| formula | space group | functional | D_calc [g cm⁻³] | formation energy with respect to competing phases [meV per atom] | lab value |
|---|---|---|---|---|---|
| nickel(II) sulfate (NiSO4) | Cmcm, orthorhombic | r²SCAN+U | 4.00 | -102 | density 4.01 g/cm³ (orthorhombic (I), X-ray density, X-ray diffraction) |